Al2AsSb (R3m); PBE; lowest zone-center optical phonon frequency (negative if imaginary) 60.23 1/cm
rock-salt strontium telluride (Fm-3m), +1.6% biaxial (001) strain at constant perpendicular cell length; PBEsol+SOC; hole effective mass (harmonic mean over directions) 0.296 m0
Sn3Sb2 (Pn-3m), ε_biax = +2% in the (001) plane; PET-OMat-S (machine-learned potential); volume 36.7 Å³ per atom
ordered Al1.5Ga0.5O3 (Cm), ε_biax = -4.5% in the (010) plane; PET-MAD-S 1.6 (machine-learned potential); lowest zone-center optical phonon frequency (negative if imaginary) 161.3 1/cm
Mo2W5 (C2/m); PBE; distance from molybdenum to the closest atom in its first coordination shell 2.749 Å; first-shell Mo bond distance (max.) 2.756 Å
CuPt-ordered GaP0.5As0.5; GFN1-xTB (tight binding) (remark: without LO-TO splitting); highest Γ-point phonon frequency 304 1/cm
Bi2Sb2SeS2Te3, sheet; PBEsol; calculated direct band gap 0.850 eV
ordered ScVGe0.5Si0.5 (P4mm), -2% [100] uniaxial strain; PBE; volume 16.9 Å³ per atom
Fe2Co3Ni3 (P-4m2); PBEsol; magnetic moment 1.46 μB/atom
AlB3N2P2 (P3m1), +2.4% biaxial strain in the (0001) plane, other dimensions held; PBE+D3(BJ); average DOS within approximately ±0.2 eV of the Fermi level 0.192 states/eV per atom; average in-plane stress (tensile positive) 10.38 GPa
NbCd3 (Pm-3m); PBEsol; elastic stiffness c44 73.41 GPa; polycrystalline Poisson's ratio ν (Hill average) 0.289; aggregate compressional wave velocity V_P 4.481 km s⁻¹; transverse sound velocity v_t of the polycrystalline aggregate 2.441 km s⁻¹; Debye temperature (elastic) 304.6 K
CuCo2AlO4 (C2/m); PET-OMat-S (machine-learned potential); volume 10.1 Å³ per atom
InYF6 (P4/mmm); r2SCAN+SOC; effective mass of electrons 0.59 m0
ordered Ta0.2Nb0.8C (P-6m2); PBEsol; average DOS within approximately ±0.2 eV of the Fermi level 0.799 states/eV per atom
ordered InSe0.75S0.25 (P3m1), ε_biax = -1% in the (0001) plane; SevenNet-0+D3(BJ) (machine-learned potential); energy relative to the unstrained structure 1.672 meV atom⁻¹; average in-plane stress (tensile positive) -0.952 GPa
MoP (molybdenum phosphide) (P63/mmc), +3% axial strain along [1-100] at fixed cross-section; PBE (remark: doubtful); total DOS at the Fermi energy 0.500 states/eV per atom
ordered PbHf0.5Zr0.5O3 (I4/m); PBEsol; calculated density 9.386 g/cm3; mean nearest-neighbour (NN) spacing 2.184 Å; cell length a 5.759 Å; c-axis lattice parameter 8.323 Å; mean bond length between the Pb site and its 8 nearest neighbours 2.753 Å
ordered Ta0.5Nb0.5BiO5 (Pm); HSE06; calculated E_g 1.06 eV
HgPbSTe (R3m); LDA; cell length a 4.223 Å; c-axis lattice parameter 25.25 Å; calculated density 7.248 g/cm3; mean nearest-neighbour (NN) spacing 2.733 Å
ZrMo2O8 (zirconium molybdate), 2D sheet, +0.5% equibiaxial in-plane strain; LDA; effective mass of electrons 0.61 m0
MgGeO3 (R32), -0.8% biaxial strain in the (11-20) plane; PBE (remark: doubtful); hole effective mass (harmonic mean over directions) 2.442 m0
SnZrTe4, 2D sheet, -0.8% equibiaxial in-plane strain; PET-OMat-S (machine-learned potential); energy relative to the unstrained structure 0.903 meV atom⁻¹; average in-plane stress σ_2D (+ tensile, − compressive) -0.379 N/m
VHf2Sc (Pmm2); PBEsol; average DOS within approximately ±0.2 eV of the Fermi level 1.125 states/eV per atom; avg. Fermi velocity v_F 2.227 10⁵ m/s; spin polarisation in the vicinity of the Fermi level 22.48 %; maximum site-projected spin moment 1.099 μB
ordered Cd0.25Zn0.75O (R3m); MACE-MPA-0+D3(BJ) (machine-learned potential); volume 13.1 Å³ per atom